Nb2O11W2 (R-3m), nanosheet, layer count 2 by LDA -> valence band maximum below the vacuum level 9.22 eV
Br6Tl2Zr (R-3), point defect Pb_Tl, 1 of 8 replaced by HLE17 -> computed largest spacing between adjacent energy levels near the Fermi level 2.611 eV, computed energy separation between the highest filled and lowest empty states 0.000 eV